Calculated properties

RPBE run on orthorhombic Hf3Ni2Ge3 (hafnium nickel germanide) [No. 63], (010) surface plane (remark: on (010), nearest to Hf) finished: dissociative adsorption barrier of gas-phase N2 (RPBE) = 0.33 eV, final-state energy E_FS for N2 dissociation (adjacent fragments, RPBE) = -1.10 eV